Simulation summary

C (space group Fd-3m), Cu in an interstitial position, neutral, 1 unpaired electron, 1e20 defects/cm³; r²SCAN + T-matrix and Boltzmann transport (remark: this method missed its lab check; leaves out scattering by the defect's spin or reorientation; rough, as its electronic state depends on the k-points; rough, as an atom is too loosely held to be harmonic; the force constants are rough); 300 K lattice thermal conductivity with phonon MFPs boundary-limited to 20 nm: 55.6 W m-1 K-1; 300 K lattice thermal conductivity with phonon MFPs boundary-limited to 100 nm: 125 W m-1 K-1; 300 K lattice thermal conductivity with phonon MFPs boundary-limited to 1000 nm: 199 W m-1 K-1
amorphous mixed oxide of indium, gallium and zinc in the atomic proportions 2:3:1, O atom (bonded to 1 In, 1 Ga and 1 Zn at 1.82 to 2.10 Å), defect-free, quenched sample 5; r2SCAN (remark: such values missed their lab check; a learned potential made the glass); ¹⁷O QCC (C_Q): 4.22 MHz; η (EFG): 0.43
β2(2×4) reconstruction of otherwise bare GaAs(001), reaction PH3(g) + Cl* → PH2* + HCl(g) (exchange with a surface group; the molecule's H atom bonds to the surface group's Cl atom, and the rest of the molecule stays on the surface) at a surface Ga atom at the trench's edge, a neighbouring As bears H, 2.55 nm² cell; r²SCAN+rVV10 (remark: not checked against measurements; a higher saddle may lie on the way; the barrier may be largely the molecule's release from another site); energy barrier measured from the adsorbed state: 2.10 eV; transition-state energy relative to the separated reactants: 1.12 eV; energy barrier of the reverse surface reaction, from adsorbed products: 0.40 eV
α-cristobalite SiO2(101) slab with 4.9 single Si–OH groups per square nanometer of surface, reaction O-Ta(NMe2)2(OH)2* + H2O → O-Ta(NMe2)(OH)3* + HNMe2 (co-reactant's ligand exchange; following O-H* + Ta(NMe2)5 → O-Ta(NMe2)4* + HNMe2 and then O-Ta(NMe2)4* + H2O → O-Ta(NMe2)3(OH)* + HNMe2 and then O-Ta(NMe2)3(OH)* + H2O → O-Ta(NMe2)2(OH)2* + HNMe2; the grafted Ta is bonded to one O and one OH of the surface), 1.63 nm² cell; rev-vdW-DF2//r²SCAN+rVV10 (remark: not checked against measurements); adsorption energy prior to reaction (negative values indicate binding): -0.74 eV; energy of reaction ΔEr (reactants and products both separated): -0.08 eV; overall reaction energy at the most favourable site found (isolated reactants → isolated products): -0.38 eV; ΔE_rxn from separated reactants to products still adsorbed on the surface: -1.35 eV; ΔE_des (gaseous product): 1.28 eV
NbN (space group P-6m2), Be on Nb's site; r2SCAN; Bader charge on Be: 1.65 e; local magnetic moment on Be: 0.03 Bohr magnetons; defect relaxation volume: -3.1 Å^3; shortest Be-N interatomic distance: 1.81 Å; shortest Be-Nb interatomic distance: 2.29 Å
HF2⁻ attack cleaving the Si–O bond of Si(CH3)2–O in the cyclic cluster Si(CH3)2O(SiH2O)2 modelling a low-k organosilicate, in aqueous solution, 3 further explicit waters, etchant at 1 mol/L, associative path; LC-ωPBE-D3(BJ)/SMD//B3LYP-D4 (remark: this method missed its lab check; the change with temperature is unreliable); per-bond log10 TST rate (rate in s⁻¹) for 1 M etchant at T = 80 °C: -2.5
vacuum-separated Hf0.5Zr0.5O2 (201) slab containing 12 cation planes and constructed from the antipolar orthorhombic structure (space group Pbca), indexed on a 10.0 × 5.2 × 5.1 Å cell, Hf and Zr in alternate planes, bare; r²SCAN+rVV10 (remark: the same calculation in HSE06 missed its lab check; the k-mesh can miss a band edge); ionisation energy from the bulk band edge (mean of both faces): 6.33 eV
InGaZnO4 (space group R3m) with 4% Hf substitution on the In sublattice (4.9×10²⁰ cm⁻³), crystal with Ga and Zn in separate layers, periodic array of neutral dopants, at the undoped r2SCAN lattice, site symmetry 3m; r2SCAN (remark: not checked against measurements; another form is close in energy, and other methods may prefer it); average first-shell distance around hafnium: 2.103 Å; d_min(Hf–NN): 2.103 Å; longest bond length around Hf: 2.104 Å; distance of Hf from the ideal lattice position: 0.06 Å; mean bond distance between the atom to be replaced and its first neighbours in the perfect host crystal: 2.188 Å; average relative change in lattice parameter for an unconstrained cell: 0.061 %
bare wurtzite ZnO(10-10), ordered monolayer of the alcohol C12H26O (R-OH → RO* + H*, R = dodecyl, H* on a surface anion), 3.98 molecules per nm², 2 per cell; optB88-vdW on rev-vdW-DF2 geometries (remark: this kind of calculation missed its lab check; such changes were mostly too negative; protons moved, so the layer isn't quite the equation's product); coating-induced work function change Δφ from the vacuum level shift under flat-band conditions: -0.99 eV
gaseous Zr(MeCp)2Me, name: methylbis(methylcyclopentadienyl)zirconium; G0W0@ωB97X-D3(BJ)//ωB97X-D3(BJ) (remark: not checked against measurements); negative of the energy of occupied level 7 relative to vacuum, counted from the highest, degenerate levels grouped: 12.7 eV; negative of the energy of occupied level 8 relative to vacuum, counted from the highest, degenerate levels grouped: 13.2 eV; negative of the energy of occupied level 9 relative to vacuum, counted from the highest, degenerate levels grouped: 13.3 eV; negative of the energy of occupied level 10 relative to vacuum, counted from the highest, degenerate levels grouped: 13.6 eV; negative of the energy of occupied level 11 relative to vacuum, counted from the highest, degenerate levels grouped: 14.5 eV; negative of the energy of occupied level 12 relative to vacuum, counted from the highest, degenerate levels grouped: 14.5 eV
Mo2C (space group Pbcn), ζ-Fe2N-type structure, axes a < c < b, in tension along [010], other stresses relaxed; r2SCAN; transverse strain ε_[100] under an applied tensile strain of 1%: -0.4 %; transverse strain ε_[100] under an applied tensile strain of 2.5%: -0.9 %; transverse strain ε_[100] under an applied tensile strain of 5%: -1.8 %; transverse strain ε_[100] under an applied tensile strain of 7.5%: -2.5 %; transverse strain ε_[100] under an applied tensile strain of 10%: -3.2 %
w-AlN, B dopant on an Al site adjacent to a Si dopant on an Al site, charge 0, C1 symmetry, local vibrational mode: the 3rd highest of 3, mostly of atoms other than the defect's B and Si, in a phonon gap; PBEsol at r²SCAN's lattice (remark: its lab check passed, but had no case like this); harmonic vibrational frequency: 593 cm^-1
Co (space group Fm-3m), indium as a solute on the (111) face, unreconstructed, with the B step (close-packed, with a triangular microfacet), on the vicinal (332) surface with terraces 11.3 Å wide, one In per 7.3 Å of step, relative to In in place of a top-layer Co atom in the terrace's middle; RPBE on rescaled PBEsol geometries (remark: not checked against measurements); E_site (solute replacing Co at the step edge): -0.33 eV; site energy E_site of an impurity substituting for an outermost-layer Co atom at the bottom of the step: 1.35 eV; E_site (solute adatom attached to the step, μ_Co = E_bulk per atom): -0.16 eV; relative energy of the adatom-on-terrace configuration (additional Co atom taken at the bulk energy per atom): 0.13 eV
the aqueous oxidation of the In-P bond of In(OH)2(H2O)-PH2 (a cluster model of InP) by H2O2, 3 further explicit waters, etchant at 1 mol/L, multistep oxidation; LC-ωPBE-D3(BJ)/SMD//B3LYP-D4 (remark: this method missed its lab check; B3LYP-D4 and ωB97M-V disagree, so the saddle may be misplaced; the metal has fewer neighbors than in many solids, so may react far more easily than its film; the metal may hold too few waters; ωB97M-V's barriers on metals are below measured ones); per-bond log10 TST rate (rate in s⁻¹) for 1 M etchant at T = 25 °C: -12.0
boron in place of an tungsten atom in amorphous W39Si23N38, mean over sites; r2SCAN (remark: a learned potential made the glass); Bader charge of B: 0.10 e; Bader volume of B: 8.8 Å^3; magnetic moment of B: 0 Bohr magnetons; nearest-neighbour distance from B: 1.50 Å
baddeleyite-type HfO2, C dopant on an O site adjacent to a Sc dopant on a Hf site, charge 0, spin 1/2, on the O site with 3 Hf at a mean 2.08 Å, about C1 symmetry, nucleus: Hf with 7 O at 2.03 to 2.23 Å, 3.13 Å from the atom with the most spin; r²SCAN on HSE06 geometries; net spin within the atom's Voronoi cell: 0.012 electrons
GaAs (F-43m) with 6.25% of the Ga atoms replaced by Sc (1.4×10²¹ cm⁻³), periodic array of neutral dopants, at the undoped r2SCAN lattice, no spin-orbit coupling; HSE06 on r²SCAN geometries (remark: not checked against measurements); no. of free carriers per dopant (host conduction or valence band): 0.00; calculated undoped host band gap: 1.300 eV; calculated gap between occupied and unoccupied bands of the doped supercell at the sampled k-points: 1.591 eV
amorphous mixed oxide of indium, gallium and zinc in the atomic proportions 1:4:1, Ga atom (bonded to 4 O; 3.00 Å from the defect) at an O vacancy (charge +2; the missing O was bonded to 1 In and 2 Ga; nearest metals Ga at 2.1 Å, In at 2.1 Å, Ga at 2.6 Å, Ga at 3.0 Å and In at 3.5 Å); LAK on r²SCAN geometries (remark: such values missed their lab check; a learned potential made the glass); ⁷¹Ga quadrupolar coupling constant C_Q: 22.9 MHz
reaction MoO(acac)2(OH)* + H* → MoO(acac)2* + H2O* on Mo(111), acac: acetylacetonate; optB88-vdW//rev-vdW-DF2 (remark: the same calculation in rev-vdW-DF2 missed its lab check; close to its periodic image, so may depend on the cell's size; the barrier may be far too high, as the path may not begin at the reactant's lowest pose; only an estimate, as no saddle converged); activation barrier with respect to the separately adsorbed reactants: 2.74 eV
substitutional N on the Si site near the Si(001) surface covered with Si4O5N2, 2.1 Å into the Si from interface 1; HISS (remark: one site in one model; shallow levels aren't counted; includes a wider rearrangement of the stack); ground-state charge state in the p-type limit (EF at the Si VBM): 1 e; equilibrium charge state at EF = EC in Si: 0.00 e
SiH(SiH3)(OH)-SiH3 silicon model cluster with its Si-Si bond oxidized by H2O2 + F⁻ in aqueous solution, 3 further explicit waters, etchant at 1 mol/L, its parts already together, multistep oxidation; B3LYP-D4/C-PCM (remark: this method missed its lab check); free energy rise between the two structures that determine the ωB97M-V barrier (25 °C): 67.4 kJ mol⁻¹
initially clean Nb(110) after adsorption of 13.0 H atoms per nm², reaction H(g) → H(surface), 0.92 nm² cell; r²SCAN+rVV10 (remark: this method missed its lab check); integral reaction energy at this coverage, averaged from zero coverage: -3.39 eV
gaseous IrF(CO)3, name: tricarbonylfluoroiridium; binary-encounter-Bethe (BEB) theory on G0W0 levels//ωB97X-D3(BJ) (remark: not checked against measurements); total ionization cross section at an incident electron energy of 10 eV: 0.146 Å²; total ionization cross section at an incident electron energy of 12 eV: 0.815 Å²; total ionization cross section at an incident electron energy of 15 eV: 2.08 Å²; total ionization cross section at an incident electron energy of 20 eV: 4.77 Å²; total ionization cross section at an incident electron energy of 30 eV: 9.68 Å²; total ionization cross section at an incident electron energy of 50 eV: 14.3 Å²
hydroxylated monoclinic ZrO2(-111) surface (4.5 bridging OH/nm²), F atom (bonded to B, and to Zr of the surface; accepting an H bond from O; one of 2 alike) of intact adsorbed BF3, coverage 0.75 per nm²; HSE06 ΔSCF on r²SCAN+rVV10 geometries (remark: its lab check passed, but had no case like this; a bond of the surface opens); F 1s binding energy (referenced to the vacuum level of the adsorbate-free surface, calibrated to one measured line): 691.08 eV